DFT results

[DFT-r2SCAN] O5 Pr2 S2 Zr2 [I4/mmm], at 10 GPa: largest atomic spin magnetic moment = 1.858 μ_B
[HISS] Co1 Ni3 Sn2 [P-3m1], -3.6% biaxial strain in the (0001) plane, other dimensions held: calculated electronic band gap = 0.00 eV
[DFT-PBEsol] Ge2 Pt2 Zn1 [P-3m1]: crystal density = 12.02 g/cm3, average nearest-neighbour interatomic distance = 2.554 Å, lattice constant a = 4.305 Å, cell length c = 5.174 Å, avg. NN distance at the Ge site (11 neighbors) = 2.833 Å
[HSE06+D3(BJ)] C4H12F4O2S2Sn2 [P-1], at 6 GPa: calculated electronic band gap = 4.89 eV
[DFT (LDA)] Fe1 Mo1 P2 Sr1 [I-4m2] (remark: doubtful: it relaxed to a cell whose proportions differ from the given one's by over 8%): E_f = -0.78 eV per atom
[DFT-PBEsol] MgMnRhPt [F-43m]: ΘD (elastic) = 361.0 K
[r²SCAN+rVV10] Bi2 Mg1 O6 [P42/mnm]: volume = 12.6 Å^3/atom
[DFT-r2SCAN] Pt2 Ru1 Si5 Ti1 [P3m1]: E_f = -0.56 eV per atom
[RPA@r²SCAN] Ba2 Pt1 [R-3m] (remark: doubtful: it includes the strain energy of another functional's geometry): E_f = -0.63 eV per atom
[DFT-HSE06] Hf3 Sn2 Ta1 [P-3m1] (remark: doubtful: it includes the strain energy of another functional's geometry): E_f = -0.27 eV per atom
[DFT-HSE06] Gd1 K1 Te2 [R-3m], +1% uniaxial strain along [1-100]: net magnetic moment μ = 1.75 μB/atom
[MS-B86bl] Ga6 Hf10 N1 [P-31m]: DOS near EF (about ±0.4 eV) = 0.661 states/eV per atom
[DFT-r2SCAN] Zr2Si [I4/mcm], +1.2% uniaxial strain along [110]: DOS near EF (about ±0.2 eV) = 0.455 states/eV per atom, strain energy per atom = 1.728 meV per atom, tension-positive uniaxial stress = 2.443 GPa
[TASK] O10 P3 Sn2 [Cm]: DOS near EF (about ±0.4 eV) = 0.229 states/eV per atom
[DFT-PBEsol] β-Y2NCl3, -1.2% uniaxial strain along [010]: direction-averaged hole mass mh (harmonic mean) = 2.458 m_0, strain energy per atom = 0.923 meV per atom, tension-positive uniaxial stress = -1.083 GPa
[PET-OMAD-S (machine-learned potential)] La1 Na1 O6 Ti2 [P4/mmm], -2% biaxial strain in the (100) plane: volume = 11.3 Å^3/atom